Cd5SSe2Te2 (Imm2) by LDA => volume 23 Å³ per atom
CrNi6Al (P4/mmm) by MACE-MPA-0 (machine-learned potential) => shear modulus (Hill average) 99.73 GPa, Young's modulus (Hill average) 253.4 GPa, elastic constant C11 351.2 GPa, elastic constant C12 72.47 GPa, elastic constant C13 140.7 GPa, elastic constant C33 249.9 GPa